Simulation summary

[r2SCAN, from the optical spectrum] TlIr2O4 in No. 10: intraband plasma energy ħω_p = 1.80 eV